According to rev-vdW-DF2//r2SCAN+rVV10, the etch reaction GaF3(s) + en(g) → GaF3(en)(g) (en = ethylenediamine) of bulk GaF3 [R-3c] (remark: only r2SCAN+rVV10 has a lab check's verdict) has an overall reaction energy per atom removed of 0.32 eV.

At the ωB97M-V//r2SCAN+rVV10 level, the reaction Zr* + 4 F* + 3 HCOOH(g) → ZrF(HCOO)3(g) + 3 HF(g) at the added Zr atom (originally bonded to 6 F) on β-ZrF4(100) with one added ZrF4 unit (1.54 nm² cell) (remark: r2SCAN+rVV10 missed its lab check on which materials etch) shows an overall reaction energy per atom removed of 2.50 eV.

According to HSE06-D3(BJ)//r2SCAN+rVV10, the reaction Al* + 3 F* + Hdmae(g) → Al vacancy + AlF2(dmae)(g) + HF(g) (dmae = 2-dimethylaminoethoxide) at a top Al atom (originally bonded to 6 F) on 6-fold site of α-AlF3(01-12) (1.92 nm² supercell) (remark: r2SCAN+rVV10 missed its lab check on which materials etch) has an overall reaction energy per atom removed of 4.42 eV.

According to RPBE//r2SCAN+rVV10, the etch reaction CuCl2(s) + CNCH3(g) → CuCl2(CNCH3)(g) of bulk CuCl2 [C2/m] (remark: only r2SCAN+rVV10 has a lab check's verdict) has an overall reaction energy per atom removed of -0.48 eV.

At the HSE06-D3(BJ)//r2SCAN+rVV10 level, the reaction Sn* + 4 F* + 2 HCOOH(g) → Sn vacancy + SnF2(HCOO)2(g) + 2 HF(g) at a top Sn atom (originally bonded to 6 F) on SnF4(001) (1.65 nm² supercell) (remark: r2SCAN+rVV10 missed its lab check on which materials etch) shows an overall reaction energy per atom removed of 3.60 eV.

According to RPBE//r2SCAN+rVV10, the etch reaction PbF2(s) + 2 NH3(g) → PbF2(NH3)2(g) of bulk PbF2 [Fm-3m] (remark: only r2SCAN+rVV10 has a lab check's verdict) has an overall reaction energy per atom removed of 0.39 eV.

At the HSE06-D3(BJ)//r2SCAN+rVV10 level, the reaction Pd* + 2 Cl* + 2 HNMe2(g) → Pd vacancy + Pd(NMe2)2(g) + 2 HCl(g) at a top Pd atom (originally bonded to 4 Cl) on α-PdCl2(110) (1.55 nm² cell) (remark: r2SCAN+rVV10 missed its lab check on which materials etch) shows an overall reaction energy per atom removed of 6.57 eV.

According to ωB97M-V//r2SCAN+rVV10, the etch reaction MnCl2(s) + 2 H2O(g) → Mn(OH)2(g) + 2 HCl(g) of crystalline MnCl2 [R-3m] (remark: only r2SCAN+rVV10 has a lab check's verdict) has an overall reaction energy per atom removed of 4.34 eV.

According to HSE06-D3(BJ)//r2SCAN+rVV10, the reaction La* + 3 Cl* + 3 C2H6(g) → La vacancy + La(C2H5)3(g) + 3 HCl(g) at a top La atom (originally bonded to 8 Cl) on LaCl3(10-10) (1.96 nm² cell) (remark: r2SCAN+rVV10 missed its lab check on which materials etch) has an overall reaction energy per atom removed of 13.19 eV.

At the HSE06-D3(BJ)//r2SCAN+rVV10 level, the reaction Ca* + 2 F* + C2H6(g) → Ca vacancy + CaF(C2H5)(g) + HF(g) at a top Ca atom (originally bonded to 7 F) on CaF2(111) (1.52 nm² supercell) (remark: r2SCAN+rVV10 missed its lab check on which materials etch) shows an overall reaction energy per atom removed of 9.27 eV.

At the HSE06-D3(BJ)//r2SCAN+rVV10 level, the reaction Y* + 3 HCl(g) + 2 PMe3(g) → Y vacancy holding 3 H + YCl3(PMe3)2(g) at a top Y atom (originally bonded to 5 O) on clean Y2O3(111) surface of the bixbyite phase (1.94 nm² supercell) (remark: not checked against measurements) shows an overall reaction energy per atom removed of -2.88 eV.

At the ωB97M-V//r2SCAN+rVV10 level, the etch reaction MgF2(s) + 2 H2O(g) → Mg(OH)2(g) + 2 HF(g) of crystalline MgF2 [P42/mnm] (remark: only r2SCAN+rVV10 has a lab check's verdict) shows an overall reaction energy per atom removed of 5.50 eV.